Computed values

With r²SCAN+rVV10, we obtain for monoclinic CsSbSe2 (P2_1/c) a dE_g/dP of 19.6 meV/GPa, a calculated derivative of the band gap with respect to ln V of -0.35 eV, a calculated aV (lowest direct gap) of -1.68 eV and an incompressibility K of 17.7 GPa.
Calculations on monoclinic PaGaSr2O6 (P2_1/c) with DFT-r2SCAN yield an energy above the convex hull of 35 meV/atom, a cohesive energy of 6.17 eV/atom, a ρ of 6.90 g/cc and a ΔHf (incl. SOC) of -3.192 eV/atom.